Simulation summary

Formula & Space group & System & Method & Magnetic moment per atom [Bohr magnetons per atom] & lab value \\
\hline
monoclinic ZnMnS$_2$ & Cm, #8 & +1% biaxial strain in the (001) plane, other dimensions held & r²SCAN+rVV10 & 0.00 & - \\
rhombohedral FeCr$_3$Mn$_2$O$_8$ & R-3m, #166 & - & PBE+U & 0.29 & MnFe0.5Cr1.5O4 (alloy, spinel, Fd-3m): saturation moment per atom 0.111 μB \\